DFT results

When platinum palladium nickel silicide (PtPd3Ni2Si3) in Amm2 is calculated with PBEsol, the volume is 13.0 Å³/atom.
When vanadium rhenium selenide (VReSe4) in P-6m2 is calculated with rev-vdW-DF2, the volume is 19.8 Å³/atom.
We ran PET-OMat-S (machine-learned potential) on ordered Ta0.6Nb0.4Ru in P2/m and found that its volume is 16.1 Å³/atom.
We ran EAM (force field) on Co2FeAl intermetallic in Cmmm and found that its volume is 12.1 Å³/atom.
When Al1 As4 In4 P1 in Cm (-3% biaxial strain parallel to (010)) is calculated with r2SCAN, the volume is 25.6 Å³/atom.
When Al3P2As in P3m1 is calculated with PBE, the volume is 21.7 Å³/atom.
When TiTa2Pd5Ni4 in I4/mmm is calculated with PBE, the volume is 14.0 Å³/atom.
When ordered Cd0.5Zn0.5S in P3m1 is calculated with SevenNet-0 (machine-learned potential), the volume is 23.1 Å³/atom.
When lanthanum nickel phosphide (LaNiP) in P6_3/mmc is calculated with PBE, the volume is 19.2 Å³/atom.
When ordered PbSe0.2Te0.8 in R-3m is calculated with PBEsol, the volume is 32.4 Å³/atom.
When Ca1 F2 Hf1 O2 in R3m (-0.8% uniaxial deformation along [11-20]) is calculated with LDA, the volume is 11.6 Å³/atom.
We ran PW91 on Ru6Ir intermetallic in P-3m1 and found that its volume is 14.0 Å³/atom.